crystal	case	functional	remark	O 1s XPS binding energy shift (initial-state approximation) referenced to the mean of all O sites in the defect-free film [eV]	change in the atom's initial-state O 1s binding energy on introducing the defect [eV]
amorphous oxide with a metal composition of In:Ga:Zn = 1:3:2	O atom (bonded to 2 Ga and 2 Zn; 2.76 Å from the defect) at an O vacancy holding one H (charge +1; as H on metal; the missing O was bonded to 1 In and 2 Ga; nearest metals Ga at 1.8 Å, In at 2.1 Å, Ga at 2.8 Å, Ga at 3.2 Å and Ga at 3.2 Å)	r²SCAN	not checked against measurements; a learned potential made the glass; without the cell's charged background, about 0.2 eV higher per unit of positive charge; with the core hole its sign may differ	0.57	-0.01
a-InGaZnO<sub>4</sub> (cooling rate 270 K/ps)	O atom (bonded to 1 In, 1 Ga and 1 Zn; 3.59 Å from the defect) at interstitial H (charge -1; as H on metal; nearest metals In at 1.8 Å, Zn at 2.1 Å, In at 2.8 Å, Ga at 3.1 Å and Zn at 3.3 Å)	r²SCAN	not checked against measurements; a learned potential made the glass; usually not the lowest form at this charge; includes a lasting rearrangement of the glass; without the cell's charged background, about 0.2 eV higher per unit of positive charge; with the core hole its sign may differ	-0.15	0.01
amorphous In-Ga-Zn oxide (In:Ga:Zn = 4:1:1)	O atom (of a hydroxyl; neighbours Ga at 1.85 Å (which has 4 O), In at 2.16 Å (4 O); H at 1.007 Å; 1.01 Å from the defect) at an O vacancy holding two H (charge +2; as one H on metal and a hydroxyl; the missing O was bonded to 2 In, 1 Ga and 1 Zn; nearest metals In at 1.6 Å, Ga at 2.4 Å, In at 2.5 Å, Zn at 2.8 Å and In at 3.7 Å)	r²SCAN	not checked against measurements; a learned potential made the glass; without the cell's charged background, about 0.2 eV higher per unit of positive charge; with the core hole its sign may differ	0.57	0.98
non-crystalline In-Zn oxide of metal composition In:Zn = 1:3	O atom (bonded to 4 In; 3.81 Å from the defect) at an O vacancy (charge 0; the missing O was bonded to 2 In and 2 Zn; nearest metals Zn at 1.6 Å, Zn at 1.8 Å, In at 1.9 Å, In at 2.8 Å and Zn at 2.9 Å)	r²SCAN	not checked against measurements; a learned potential made the glass; with the core hole its sign may differ	-0.06	-0.09